crystal, symmetry, theory, remark, result
CrFe2GaC, P4/mmm, r²SCAN, -, states at the Fermi level 0.58 per eV per atom
Y6Ru5Pt, Immm, r²SCAN, "metallic, and in good metals electrons carry most of the heat", bulk over shear modulus 2.33; longitudinal sound speed 4.68 km/s; transverse sound speed 2.44 km/s; mean sound speed 2.73 km/s; Debye temperature 301 K; minimum lattice thermal conductivity 0.73 W/(m K)
C7H7N5S, C2/c, r2SCAN+rVV10, -, mean Bader charge (C) 0.40 e; mean Bader charge (H) 0.25 e; mean Bader charge (N) -0.90 e; mean Bader charge (S) -0.04 e
Ho3FeB7, Cmcm, r²SCAN, -, plasma frequency 1.94 eV; rms Fermi velocity 2.92 ×10⁵ m/s; resistivity times mean free path 41.0 ×10⁻¹⁶ Ω m²; lowest plasma frequency 1.71 eV; highest plasma frequency 2.27 eV; resistivity times mean free path along best axis 29.3 ×10⁻¹⁶ Ω m²
Zr5Mo, P4/mmm, r²SCAN, -, plasma frequency 4.89 eV; rms Fermi velocity 3.64 ×10⁵ m/s; resistivity times mean free path 8.01 ×10⁻¹⁶ Ω m²; lowest plasma frequency 3.41 eV; highest plasma frequency 5.49 eV; resistivity times mean free path along best axis 6.34 ×10⁻¹⁶ Ω m²
La3AsTe2, C2/m, r2SCAN+rVV10, "metallic, and in good metals electrons carry most of the heat", bulk over shear modulus 1.88; longitudinal sound speed 4.10 km/s; transverse sound speed 2.29 km/s; mean sound speed 2.55 km/s; Debye temperature 238 K; minimum lattice thermal conductivity 0.48 W/(m K)
Po2Se3, C2/m, r2SCAN+rVV10, -, reflectance (450 nm) 71 %; reflectance (550 nm) 71 %; reflectance (633 nm) 69 %; reflectance (650 nm) 68 %
CuCr4S8, F-43m, r²SCAN, -, volume 17.6 Å³/atom
Sb4As3Se, Pm, r2SCAN+rVV10, -, colour CIELAB (L*) 89; colour CIELAB (a*) 0.00; colour CIELAB (b*) 0.00; colour CIELAB (C*) 1
C6H8Cl8N4Pt, Pnnm, r2SCAN+rVV10, -, distance to the next valence band 0.00 eV
Sr2Cu, C2/m, r2SCAN+rVV10, "metallic, and in good metals electrons carry most of the heat", bulk over shear modulus 1.62; longitudinal sound speed 2.96 km/s; transverse sound speed 1.72 km/s; mean sound speed 1.91 km/s; Debye temperature 170 K; minimum lattice thermal conductivity 0.32 W/(m K)
C14H12F2N2O3, P-1, r2SCAN+rVV10, -, electron effective mass 26.00 m_e
ZnInAlSe4, I-4, r2SCAN+rVV10, -, electron effective mass 0.20 m_e
Mg5Bi, Pmmn, r²SCAN, -, colour CIELAB (L*) 91; colour CIELAB (a*) 0.00; colour CIELAB (b*) 1; colour CIELAB (C*) 1
NiCO3, Pna21, r2SCAN+U shifted to the HSE06 gap, -, onset of direct absorption at 1 per μm 5.03 eV; calculated onset above band gap 0.06 eV; onset of direct absorption at 10 per μm 5.15 eV; direct absorption at 589 nm 0.00 per μm; efficiency of an ideal solar cell 0.5 μm thick by direct absorption 0.0 %
Cs2AcUS4, P2/m, r2SCAN+rVV10, -, nearest neighbours (U–S) 2.86 Å; nearest neighbours (Ac–S) 2.98 Å; nearest neighbours (Cs–S) 3.48 Å